Simulation summary

When Zr2TiGa (#123) is calculated with r2SCAN, the shear elastic modulus is 47.0 GPa, the E is 122 GPa, the Poisson's coefficient ν is 0.30, the mass density is 6.37 g/cm³, the incompressibility K is 101 GPa and the universal anisotropy factor AU is 0.83.